First-principles data

Crystal & Symmetry & Functional & Volume [Å³ per atom] \\
\hline
Ga2S2Te & No. 109 & DFT-LDA & 24.1 \\